Crystal, Symmetry, Case, Theory, N↑ − N↓ summed over all Al atoms [electrons], N↑ − N↓ summed over all O atoms [electrons], N↑ − N↓ summed over all Zn atoms [electrons]
alpha-alumina, R3̄c, "zinc-for-aluminum substitution complexed with a vacancy on the oxygen sublattice, spin-1/2 center with charge 0 and roughly C1 symmetry", HSE06, 0.40, 0.33, 0.27